DFT (r2SCAN) run on La₁₁ScGa₂₀O₄₈ in #22, (010) surface plane finished: γ_surf = 1.35 J m⁻²
r2SCAN+rVV10 run on Li2CuSb in F-43m, (111) surface finished: γ_surf = 0.71 J m⁻²
DFT (r2SCAN) run on TbNiZn in #189 finished: mean atomic volume = 17.6 Å³/atom
r2SCAN+rVV10 run on Hf₂CSe MAX phase finished: density = 11.84 g/cm3, energy above the convex hull of competing phases = -99 meV/atom, atomisation energy per atom = 7.29 eV atom⁻¹, DOS at EF = 0.14 per eV per atom
DFT (r2SCAN) run on V8N in C2/m, (100) surface finished: electron work function = 4.64 eV
DFT (r2SCAN) run on Mg₄CdTe₅ in #156, (11-20) surface plane finished: γ_surf = 0.33 J m⁻²
DFT (LDA) run on Nb3Te2 in I4/mmm finished: mean atomic volume = 21.4 Å³/atom
DFT (r2SCAN) run on BaAlBO₄ in #146 finished: calculated Eg = 4.92 eV
DFT (PBEsol) run on Zr4GaC2 in Cmcm finished: shear modulus = 101 GPa, elastic modulus (E) = 250 GPa
r2SCAN+rVV10 run on In₅Bi₂Te in #140, (001) surface plane finished: electron work function = 4.43 eV
HSE06 with spin-orbit coupling run on Cd₂SnGeAs₄ in #82 finished: calculated Eg = 0.33 eV
a search for hops corrected in HSE06 (with a learned potential, which alone relaxed some or all structures) run on Pb₅S₂Br₆ in #12 finished: HSE06 hybrid-functional diffusion barrier of bromine vacancies along the easiest route = 0.404 eV
r2SCAN+rVV10 run on Ba₃CaTi₄O₁₂ in #107 finished: mean atomic volume = 12.6 Å³/atom
hybrid DFT (HSE06) run on Ba₃Sr₄O₇ in #166 finished: calculated Eg = 4.05 eV
hybrid DFT (HSE06) run on ErAlO3 in Pnma finished: E_f = -3.50 eV atom⁻¹
DFT (r2SCAN) run on Ca₃La₃Ge₄ in #38 finished: mean atomic volume = 27.9 Å³/atom
r2SCAN+rVV10 run on Cu2ZnGeTe3S in Cm, (11-2) surface finished: γ_surf = 0.58 J m⁻²
the study of adsorption in HSE06+D4 (starting from r2SCAN's structures) run on Ti₉C₂O₄ in #165, (10-10) surface plane finished: H adsorption energy (HSE06+D4) = -1.22 eV
DFT (LDA) run on Zr₃O in #155 finished: shear modulus = 68 GPa, elastic modulus (E) = 178 GPa
the study of adsorption in HSE06 (starting from r2SCAN's structures) run on SrCa₃O₄ in #65, (021) surface plane finished: energy of fluorine adsorption with the Heyd–Scuseria–Ernzerhof (HSE06) functional = 0.98 eV
vdW-DF3-opt2 run on InGaSeS in P-3m1 finished: energy per unit area required to peel a layer from the bulk = 17.2 meV/Å^2, IP of the freestanding monolayer = 6.342 eV, net magnetic moment per unit area of a freestanding monolayer = 0 μB per nm², calculated monolayer Eg,dir − Eg = 0.11 eV, calculated Eg(monolayer) − Eg(bulk) = 1.16 eV
DFT (r2SCAN) run on Mg9Si5 in P63/m, (11-23) surface (remark: on (11−23), C next to Mg, H to Si) finished: E_ads(dissociated CH₄, adjacent fragments, r2SCAN) = -0.53 eV
DFT (r2SCAN) run on Tb₆FeBi₂ in #189 finished: mean atomic volume = 28.4 Å³/atom
DFT (r2SCAN) run on NaTaN2 in R-3m finished: density = 8.10 g/cm3, energy above the convex hull of competing phases = -166 meV/atom, atomisation energy per atom = 5.77 eV atom⁻¹